Computed values

Ag2HgSnSe2S2 [C2] / the study of doping limits (r²SCAN+rVV10, against HSE06's band edges) / n-type doping limit below the CBM -0.037 eV / p-type pinning level E_pin − E_VBM 0.29 eV
Rh2Pt [Pnma], (210) slab / r2SCAN / surface energy γ 2.05 J m-2